{"formula": "Sn-substituted Ru(10-10) (one host atom replaced in the top layer)", "xc": "rev-vdW-DF2", "Sn z-coordinate relative to the top atoms of the clean slab (positive towards vacuum) [Å]": 0.46, "Sn displacement from the ideal lattice site [Å]": 0.46, "distance between Sn and the closest Ru atom [Å]": 2.79, "Sn Bader charge [e]": 0.34, "maximum atomic displacement d_max in the host [Å]": 0.10}